Simulation summary

Sc4Sr3O9 (R3) by r2SCAN+rVV10 -> volume 13.6 Å³/atom
NaPH2 (sodium phosphanide) (C2/c) by phonons at Γ and the response to a field (r2SCAN+rVV10) -> ε_s (AMSET input) 7.8, effective phonon energy for polar optical scattering 25 meV
Zn4SeS3 (R3m) by r²SCAN -> theoretical density 4.46 g/cm3, decomposition energy (negative if stable) 10 meV per atom, atomization energy per atom 3.10 eV/atom
YTa2N4 (Cmcm) by r²SCAN -> volume 11.7 Å³/atom